DFT results

silver tantalum sulfide Ag3TaS4 in #121 / r²SCAN+rVV10 / density ρ 5.68 g/cm^3 / energy relative to the most stable decomposition products 22 meV/atom / cohesive energy per atom 4.27 eV atom⁻¹
cubic BaFeO3 in #221 / DFT-r2SCAN / density ρ 6.55 g/cm^3 / energy relative to the most stable decomposition products 67 meV/atom / cohesive energy per atom 5.24 eV atom⁻¹ / density of states at the Fermi level 0.11 per eV per atom; vs expt.: BaFeO3 (perovskite type): density 6.303 g/cm³ (X-ray cell volume)
Ti5ZnB4N in #47 / DFT-r2SCAN / density ρ 5.13 g/cm^3 / energy relative to the most stable decomposition products 20 meV/atom / cohesive energy per atom 6.00 eV atom⁻¹ / density of states at the Fermi level 0.33 per eV per atom
SiO2 in C2 / DFT-r2SCAN / density ρ 2.20 g/cm^3 / cohesive energy per atom 6.46 eV atom⁻¹; vs expt.: SiO2 (hexagonal): density 2650 kg/m³ (298 K); SiO2 (phase not stated): cohesive energy 445.8 kcal/mol (atomization enthalpy of polymeric solid)
indium aluminum bismuth antimonide In3Al2BiSb4 in #160 / r²SCAN+rVV10 / density ρ 5.52 g/cm^3 / energy relative to the most stable decomposition products 34 meV/atom / cohesive energy per atom 3.07 eV atom⁻¹
TiNb4Al intermetallic in #123 / DFT (LDA) / density ρ 7.43 g/cm^3 / energy relative to the most stable decomposition products 78 meV/atom / density of states at the Fermi level 0.94 per eV per atom
yttrium tin selenide Y9Sn4Se10 in #8 / DFT-r2SCAN / density ρ 5.63 g/cm^3 / energy relative to the most stable decomposition products 71 meV/atom / cohesive energy per atom 4.99 eV atom⁻¹ / density of states at the Fermi level 0.24 per eV per atom
indium tin selenide In3SnSe4 in #221 / DFT-r2SCAN / density ρ 6.29 g/cm^3 / energy relative to the most stable decomposition products 121 meV/atom / cohesive energy per atom 3.07 eV atom⁻¹ / density of states at the Fermi level 0.47 per eV per atom
BaY3(O2)F9 in #187 / r²SCAN+rVV10 / density ρ 4.30 g/cm^3 / energy relative to the most stable decomposition products 153 meV/atom / cohesive energy per atom 5.90 eV atom⁻¹
NaYMg2Cd4Te8 in #164 / DFT-r2SCAN / density ρ 4.95 g/cm^3 / energy relative to the most stable decomposition products 22 meV/atom / cohesive energy per atom 2.87 eV atom⁻¹
lithium lanthanum selenide Li2LaSe2 in #164 / r²SCAN+rVV10 / density ρ 4.68 g/cm^3 / energy relative to the most stable decomposition products 13 meV/atom / cohesive energy per atom 4.32 eV atom⁻¹ / density of states at the Fermi level 0.20 per eV per atom
FePt3Be2 intermetallic in #123 / DFT-r2SCAN / density ρ 14.96 g/cm^3 / energy relative to the most stable decomposition products -5 meV/atom / cohesive energy per atom 5.53 eV atom⁻¹ / density of states at the Fermi level 0.26 per eV per atom
BeP2 in I41/amd / DFT-r2SCAN / density ρ 2.51 g/cm^3 / cohesive energy per atom 3.86 eV atom⁻¹ / density of states at the Fermi level 0.009 per eV per atom; vs expt.: BeP2 (phase not stated): density 2.49 g/cm³
BaTeF6 in P21/c / r²SCAN+rVV10 / density ρ 5.14 g/cm^3 / energy relative to the most stable decomposition products -5 meV/atom / cohesive energy per atom 4.33 eV atom⁻¹
Cu12ZnAl2GeS16 in #121 / DFT-r2SCAN / density ρ 4.25 g/cm^3 / energy relative to the most stable decomposition products 16 meV/atom / cohesive energy per atom 3.86 eV atom⁻¹ / density of states at the Fermi level 0.71 per eV per atom
layered perovskite La2Ag2Ti3O10 / DFT-r2SCAN / density ρ 6.24 g/cm^3 / energy relative to the most stable decomposition products 38 meV/atom / cohesive energy per atom 6.23 eV atom⁻¹
CdAl4As4S in #160 / DFT-r2SCAN / density ρ 3.94 g/cm^3 / energy relative to the most stable decomposition products -11 meV/atom / cohesive energy per atom 3.66 eV atom⁻¹
yttrium aluminum germanide Y2Al3Ge in #166 / DFT-r2SCAN / density ρ 4.64 g/cm^3 / energy relative to the most stable decomposition products 70 meV/atom / cohesive energy per atom 4.40 eV atom⁻¹ / density of states at the Fermi level 0.30 per eV per atom
NaInTe2 in Ibam / r²SCAN+rVV10 / density ρ 5.27 g/cm^3 / cohesive energy per atom 2.93 eV atom⁻¹
tantalum tungsten boride Ta3W2B12 in #191 / DFT-r2SCAN / density ρ 11.11 g/cm^3 / cohesive energy per atom 7.23 eV atom⁻¹ / density of states at the Fermi level 0.20 per eV per atom
zinc palladium oxide Zn4PdO5 in #10 / DFT-r2SCAN / density ρ 6.26 g/cm^3 / energy relative to the most stable decomposition products 67 meV/atom / cohesive energy per atom 3.78 eV atom⁻¹
InGaAsP in #24 / DFT-r2SCAN / density ρ 5.00 g/cm^3 / energy relative to the most stable decomposition products 38 meV/atom / cohesive energy per atom 3.29 eV atom⁻¹
scandium niobium telluride ScNbTe3 in #160 / DFT-PBEsol / density ρ 6.60 g/cm^3 / energy relative to the most stable decomposition products 178 meV/atom / density of states at the Fermi level 0.46 per eV per atom
TaWCN in #25 / DFT-r2SCAN / density ρ 15.29 g/cm^3 / energy relative to the most stable decomposition products 46 meV/atom / cohesive energy per atom 7.80 eV atom⁻¹ / density of states at the Fermi level 0.07 per eV per atom
BSO4F in #143 / DFT-r2SCAN / density ρ 2.41 g/cm^3 / energy relative to the most stable decomposition products 26 meV/atom / cohesive energy per atom 4.90 eV atom⁻¹
Bi3V3O11 in R-3 / DFT-r2SCAN / density ρ 7.82 g/cm^3 / energy relative to the most stable decomposition products 61 meV/atom / cohesive energy per atom 5.11 eV atom⁻¹
Ta3NbTc4 intermetallic in #229 / DFT-r2SCAN / density ρ 13.36 g/cm^3 / energy relative to the most stable decomposition products 2 meV/atom / cohesive energy per atom 7.46 eV atom⁻¹ / density of states at the Fermi level 0.23 per eV per atom
Zr7TiNi4 intermetallic in #74 / DFT-r2SCAN / density ρ 7.06 g/cm^3 / cohesive energy per atom 5.49 eV atom⁻¹ / density of states at the Fermi level 1.146 per eV per atom
Rb2Si4O9 in P-1 / DFT-r2SCAN / density ρ 2.51 g/cm^3 / energy relative to the most stable decomposition products 47 meV/atom / cohesive energy per atom 5.86 eV atom⁻¹; vs expt.: Rb2Si4O9 (amorphous): density 2.862 g/cm³
Rb2Ba2FeNb3O12 in #160 / r²SCAN+U / density ρ 6.00 g/cm^3 / energy relative to the most stable decomposition products 34 meV/atom
BeSiSb2 in #122 / r²SCAN+rVV10 / density ρ 4.79 g/cm^3 / energy relative to the most stable decomposition products 39 meV/atom / cohesive energy per atom 3.53 eV atom⁻¹
hafnium titanate in #14 / DFT-r2SCAN / density ρ 7.16 g/cm^3 / energy relative to the most stable decomposition products 15 meV/atom / cohesive energy per atom 7.28 eV atom⁻¹; vs expt.: HfTiO4 (Pbcn): density 7.21 g/cm³